Calculated properties

| formula | space group | method | magnetic moment per atom [μB/atom] |
|---|---|---|---|
| HfO8Ti2V | P2/m, No. 10 | GGA-PBEsol | 0.08 |